Simulation summary

When Cu2HgPbS3Se (Cc, No. 9) is calculated with PET-OMAD-S (machine-learned potential), the E_f is -0.2 eV per atom.
We ran MACE-MPA-0 (machine-learned potential) on paramelaconite (Cu4O3) and found that its E_f is -0.6 eV per atom.
We ran GGA-PBEsol on Ba5Mg (P4/mmm, No. 123) and found that its E_f is 0.0 eV per atom.
When AsSb2Te4 (R-3m, No. 166) is calculated with rev-vdW-DF2, the E_f is 0.0 eV per atom.
We ran GGA-PBEsol on Sr2YInTe4 (P2/m, No. 10) and found that its E_f is -1.3 eV per atom.
When Mg2SnS4 (Fd-3m, No. 227) is calculated with LAK, the E_f is -1.2 eV per atom.
We ran HSE on Al3P2As (Immm) (remark: doubtful: it includes the strain energy of another functional's geometry) and found that its E_f is -0.3 eV per atom.
When CaCu2AsSb (P3m1) is calculated with GGA-PBEsol, the E_f is -0.4 eV per atom.
We ran GGA-PBEsol on TaPd9Ga2 (I4/mmm, No. 139) (I4/mmm ordering, 67% unlike pairs) and found that its E_f is -0.5 eV per atom.
We ran optB86b-vdW on La2Pd4Sn3Si (P-4m2, No. 115) (remark: doubtful: it includes the strain energy of another functional's geometry) and found that its E_f is -0.8 eV per atom.
We ran GGA-PBEsol on TaW4TiN6 (P-6m2, No. 187) and found that its E_f is -0.8 eV per atom.
We ran SevenNet-0 (machine-learned potential) on Li3MgV2Pd18 (I4mm, No. 107) and found that its E_f is -0.3 eV per atom.